DFT results

[PBEsol] boron diffusion along the Σ5 (210)[001] symmetric tilt grain boundary in fcc iridium (remark: the same calculation in r2SCAN missed its lab check): activation energy including any defect formation (along [001]) = 1.63 eV, activation energy including any defect formation (along [1-20]) = 2.11 eV, activation energy in the easiest direction minus the bulk's = -0.87 eV, activation energy in the easiest direction minus the bulk's, plus the segregation energy = -2.78 eV
[r2SCAN+rVV10] N-covered W(110) at a coverage of 1.2 N atoms/nm², starting from the clean surface, reaction N(g) → N(surface), surface area of 0.85 nm² per cell (remark: this method missed its lab check): mean reaction energy (from zero up to this coverage) = -6.95 eV